Simulation summary

At the r²SCAN level, Cl substituting for Si at the metastable form of the coincidence interface of tetragonal MoSi2(110) with O-terminated α-quartz SiO2(0001) (one solute atom per 1.59 nm², matched at 9:7 surface cells, rotated by 19°, SiO2 strained by 4.4% and 4%) (remark: not checked against measurements; an idealized interface, with no sites tried inside the SiO2; the partner has distorted; the clean interface may be only metastable; the host has moments that may be an artifact; the conductor would break within itself first; the fracture surfaces are metastable; the bare oxygen-rich face may have a lower form) shows an EFS^seg, bulk MoSi2 substitutional site to MoSi2 fracture surface (negative if bound) of -6.80 eV.

At the r²SCAN level, Al substituting for Si at the coincidence interface of tetragonal MoSi2(110) with Ti-terminated TiN(111) (one solute atom per 0.71 nm², matched at 4:9 surface cells, rotated by 0.1°, TiN strained by 0.9% and 0.6%) (remark: not checked against measurements; an idealized interface, with no sites tried inside the TiN; the conductor would break within itself first) shows an energy change on moving a substitutional solute atom from bulk MoSi2 to the TiN fracture surface of 1.14 eV.

At the r²SCAN level, S_Si substitutional defect at the coincidence-site interface of tetragonal-phase MoSi2(110) and Ta-terminated WC-structured TaN(0001) (one solute atom per 0.71 nm², matched at 4:9 surface cells, rotated by 0.1°, TaN strained by 2.8% and 2.5%) (remark: not checked against measurements; an idealized interface, with no sites tried inside the TaN; the host has moments that may be an artifact; the conductor would break within itself first) shows an EFS^seg, bulk MoSi2 substitutional site to MoSi2 fracture surface (negative if bound) of -2.74 eV.

According to r2SCAN+rVV10, Mo substituting for Si at the coincidence interface of tetragonal MoSi2(110) with two sheets of graphene (one antisite atom per 0.71 nm², matched at 4:13 surface cells, rotated by 13.9°, graphene strained by 2.1% and 1.8%) (remark: not checked against measurements; an idealized interface, with no sites tried inside the graphene; may not be fully relaxed) has a ΔE_seg (free surface) for an antisite atom moving from a bulk MoSi2 substitutional site onto the MoSi2 fracture surface, negative if bound of -3.00 eV.

According to r²SCAN, As substituting for Si at the coincidence interface of tetragonal MoSi2(110) with Si-terminated 3C-SiC(111) (one solute atom per 0.71 nm², matched at 4:9 surface cells, rotated by 0.1°, SiC strained by -2% and -2.3%) (remark: not checked against measurements; an idealized interface, with no sites tried inside the SiC; includes a transfer of charge that parted faces wouldn't have) has an energy change on moving a substitutional solute atom from bulk MoSi2 to the SiC fracture surface of -2.23 eV.

According to r²SCAN, Sb substituting for Si at the coincidence interface of tetragonal MoSi2(110) with β-Si3N4(0001) (one solute atom per 0.53 nm², matched at 3:1 surface cells, rotated by 29.9°, Si3N4 strained by 3.1% and 2.8%) (remark: not checked against measurements; an idealized interface, with no sites tried inside the Si3N4; the fracture surfaces are metastable) has an EFS^seg, bulk MoSi2 substitutional site to MoSi2 fracture surface (negative if bound) of -2.39 eV.

According to r²SCAN, Cl substituting for Mo at the coincidence interface of tetragonal MoSi2(110) with N-terminated wurtzite AlN(000-1) (one solute atom per 0.71 nm², matched at 4:9 surface cells, rotated by 0.1°, AlN strained by -2.8% and -3.1%) (remark: not checked against measurements; an idealized interface, with no sites tried inside the AlN; the conductor would break within itself first; the fracture surfaces are metastable; includes a transfer of charge that parted faces wouldn't have) has an energy change on moving a substitutional solute atom from bulk MoSi2 to the AlN fracture surface of -7.73 eV.

At the r²SCAN level, Cl substituting for Si at the coincidence interface of tetragonal MoSi2(110) with Ti(0001) (one solute atom per 0.71 nm², matched at 4:9 surface cells, rotated by 0.1°, Ti strained by 2.8% and 2.5%) (remark: not checked against measurements; an idealized interface, with no sites tried inside the Ti; a lower structure may exist; a lower, rearranged form isn't counted; the conductor would break within itself first) shows a free-surface segregation energy from a substitutional site in bulk MoSi2 (negative if bound) (solute on the Ti fracture surface) of -6.40 eV.